Computed values

Task: estimate the r²SCAN with semicore states result for an O atom (bonded to 2 In and 1 Zn at 1.94 to 2.13 Å) in amorphous In-Ga-Zn-O (In:Ga:Zn = 5:1:6) (sample 7, generated by quenching, no defect introduced) (remark: such values missed their lab check; a learned potential made the glass).
Answer: C_Q (e²qQ/h) of ¹⁷O 4.50 MHz

Q: What does r²SCAN on HSE06 geometries give for a cobalt dopant on a boron site (Co_B) in boron nitride in #216 (charge 0, spin 1, about Cs symmetry, nucleus: N with 3 B at 1.51 to 1.55 Å and 1 Co at 1.78 Å, 1.78 Å from the atom with the most spin, mean of 2 alike) (remark: in a test radical the isotropic part was over 25% off the all-electron value)?
A: The ¹⁴N isotropic hyperfine coupling constant is 3.83 MHz and the ¹⁴N dipolar HFCC A_dip (A∥ = A_iso + 2A_dip) is 2.52 MHz.

Task: estimate the HSE06 hybrid DFT result for V_O with added N near the a-SiO2/a-InGaZnO4 interface (at a depth of 3.1 Å in amorphous InGaZnO4 from interface 2) (remark: one site in one model; a lower structure may be missing; the passivant doesn't stay bonded at the defect; includes a wider rearrangement of the stack; an unsure charge correction; its depth differs with its charge; not checked against measurements).
Answer: passivation reaction energy referenced to N2 molecules, with the Fermi level at mid-gap of amorphous InGaZnO4 (negative = exothermic) 0.12 eV and energy change on passivation from NH3, evolving 3/2 H2, with the Fermi level at midgap of amorphous InGaZnO4 (exothermic < 0) 1.24 eV

Q: What does RPBE on r²SCAN+rVV10 geometries give for an orthorhombic (Pca2_1) ZrO2(111) ferroelectric capacitor with Ru(0001) electrodes at zero bias (6 cation planes thick, hcp Ru strained to fit the film, abrupt single-domain model, polarization counted from cubic fluorite, with 1/2 O added for each outermost cation at its top interface, polarized toward the top interface) (remark: not checked against measurements)?
A: The top-interface CBO shift from the stoichiometric-interface value is 0.33 eV.

Task: estimate the r²SCAN on HSE06 geometries result for interstitial Ir in monoclinic HfO2 in P21/c (charge 0, spin 1/2, about C1 symmetry, nucleus: O with 1 Ir at 2.07 Å and 3 Hf at 2.15 to 2.20 Å, 2.07 Å from the atom with the most spin) (remark: this charge is never the stable one).
Answer: CQ(¹⁷O) -4.84 MHz and Voronoi spin population of the atom 0.007 electrons

Q: What does r2SCAN meta-GGA give for GaN (P63mc) with As on 2.78% of the N sites (1.2×10²¹ cm⁻³) (periodic array of neutral dopants, at the undoped r2SCAN lattice, no spin-orbit coupling) (remark: not checked against measurements; the valence band edge is ill-defined)?
A: The shift caused by doping in the lowest of the levels split from the top of the valence band is -0.192 eV, the spectral weight of the lowest VBM-derived level is 60 %, the doping-induced shift of the second-lowest sublevel of the split valence band edge is 0.541 eV and the spectral weight carried by the second-lowest component of the split valence band maximum is 35 %.

Q: What does RPBE give for a single W adatom on the Ru(0001) surface alloy with 25 at.% Mg in the outermost layer (remark: the same calculation in r2SCAN+rVV10 missed its lab check on metal adatoms; the added element's arrangement is assumed)?
A: The Ead, free-atom reference (negative for exothermic adsorption) is -6.735 eV.

Q: What does RPBE give for Sn migration along a Σ3 [1-10](111) symmetric tilt boundary of bcc-Mo (remark: the same calculation in r2SCAN missed its lab check)?
A: The segregation energy from the energetically most favorable site in bulk molybdenum (negative if exothermic) is -1.04 eV.